r2SCAN predicts that GeBiSbTe₄ in C2/m (under biaxial strain of -0.5% in the (010) plane) has an E_strain of 0.437 meV atom⁻¹ and a direction-averaged in-plane stress σ_ip (positive for tension) of -0.423 GPa.
MS2 gives rock salt LuN a theoretical E_gap of 0.00 eV. When LuN (Fm-3m) is measured, the band gap is 1.55 eV (rock-salt).